First-principles data

La2NSeF (C2/m)
functional: DFT (PBEsol)
bulk elastic modulus: 63 GPa

Zn2AgB (R3m)
functional: DFT (PBEsol)
bulk elastic modulus: 116 GPa

SiBiTe3 (R-3)
functional: DFT-LDA
bulk elastic modulus: 28 GPa

MgCd4ZnSe6 (P3m1)
functional: PET-MAD-S 1.6 (machine-learned potential)
bulk elastic modulus: 50 GPa

Na2AgP (Cmcm)
functional: PET-OMAD-S+D3(BJ) (machine-learned potential)
bulk elastic modulus: 40 GPa

Fe3RuPt4 (I4/mmm)
functional: DFT (r2SCAN)
remark: not the ground state
bulk elastic modulus: 235 GPa

Ca4NBiTe (Cmcm)
functional: PET-OMat-S (machine-learned potential)
bulk elastic modulus: 43 GPa

HfTiNbCu (P4mm)
functional: DFT (PBEsol)
bulk elastic modulus: 136 GPa